Simulation summary

crystal  symmetry  functional  remark  energy of mixing from AgBr and KBr in the Fm-3m structure [meV/atom]
KAgBr2  No. 123  PBE  doubtful: the cell and its end members may not have kept one structure  81.10